Calculated properties

Calculations on CuNi3O6 [Cmmm] with r2SCAN+DMFT at 600 K yield a magnetic-ion PDOS normalized to the total DOS at the poorer DMFT gap edge (0 when the gap is absent or determined by a wide band) of 0.00 %.

With r²SCAN, we obtain for a (113)-oriented C1 Fe1 Sc1 surface [P42/mmc, no. 131] a surface energy of 1.88 J/m2.

With r2SCAN+rVV10, we obtain for Al2 S4 Ti1 [Fd-3m, no. 227] a magnetic moment per atom of 0.00 μB/atom.

With r²SCAN, we obtain for Al2 Hg1 Nb2 Si2 Zn2 [Cmcm, no. 63] a formation energy ΔEcp relative to the most competing phases of 71 meV per atom and a density of states at the Fermi level of 0.23 per eV per atom.

Calculations on Br1 In3 Te4 [Cm, no. 8] with r2SCAN+rVV10 yield a calculated bandgap of 0.81 eV.

With r²SCAN, we obtain for Al5 N4 [P3m1, no. 156] a density of states at the Fermi level of 0.04 per eV per atom.

Calculations on Nd1 O5 Ru2 [C2/c, no. 15] with r²SCAN (remark: 4f moments left out) yield a largest atomic magnetic moment of 0.31 μB, a magnetization of 0.00 T, a modulus of the electron spin polarization P(EF) of 0.00 % and an energy advantage of parallel spin alignment over the best alternative arrangement of -9 meV per magnetic atom.

Calculations on Al5 Ca2 F19 [P-1, no. 2] (ISPIN = 1) with r²SCAN yield a density of 3.24 g/cm³ and a cohesive energy Ec of 5.43 eV per atom.

With HSE, we obtain for Ca1 N1 Na21 O37 Zr12 [Cm, no. 8] a cell volume per atom of 12.7 Å³ per atom.

Calculations on Ag1 F15 Fe4 Ni1 [P21/m, no. 11] with r2SCAN+U yield a magnetic moment per atom of 0.00 μB/atom.

Calculations on NaBaPoBr [P4/nmm] with r²SCAN yield a calculated bandgap of 2.43 eV.

Calculations on Ca1 Ge2 Mg1 [Cmcm, no. 63] with r²SCAN yield an enthalpy of formation of -0.46 eV per atom.

With r²SCAN, we obtain for Ba1 Ga2 O6 Ti1 [R-3m, no. 166] a calculated min. direct gap of 1.77 eV.

Calculations on a (001)-oriented Cu1 Rh1 Ta1 surface [Pnma, no. 62] with r²SCAN yield a surface energy of 2.44 J/m2.

Calculations on PuCuHg [Imma] with r²SCAN yield a cell volume per atom of 20.4 Å³ per atom.

Calculations on TaNb2Te5 [P63/mmc] with r2SCAN+rVV10 yield a cell volume per atom of 25.9 Å³ per atom.

With r²SCAN, we obtain for Cu3 Nb1 O4 [C2/c, no. 15] an enthalpy of formation of -1.51 eV per atom.

Calculations on Mn2Pd [I4/mmm] with r²SCAN yield a largest atomic magnetic moment of 3.97 μB, a magnetization of 0.00 T, a modulus of the electron spin polarization P(EF) of 0.00 % and an energy advantage of parallel spin alignment over the best alternative arrangement of -269 meV per magnetic atom.

With r²SCAN, we obtain for Mg3NiO4 [Pm-3m] a density of 4.42 g/cm³ and a cohesive energy Ec of 5.18 eV per atom.

With r²SCAN, we obtain for Ca1 Fe1 N2 [P21/c, no. 14] a cell volume per atom of 12.9 Å³ per atom.

Calculations on Ba5 Hf4 K1 O18 Ru1 Tc1 [P2/m, no. 10] with HSE yield an enthalpy of formation of -2.89 eV per atom.

With r²SCAN, we obtain for B1 Mn5 Si2 [I4/mcm, no. 140] a density of 6.17 g/cm³, a cohesive energy Ec of 4.25 eV per atom and a density of states at the Fermi level of 0.588 per eV per atom.

With r2SCAN+DMFT at 600 K with a fixed double counting, we obtain for C6 Mo1 Ti5 [C2/m, no. 12] a magnetic-ion PDOS normalized to the total DOS at the poorer DMFT gap edge (0 when the gap is absent or determined by a wide band) of 0.00 %.

Calculations on Fe1 La2 Ni9 [Immm, no. 71] with r²SCAN yield a B0 of 142 GPa.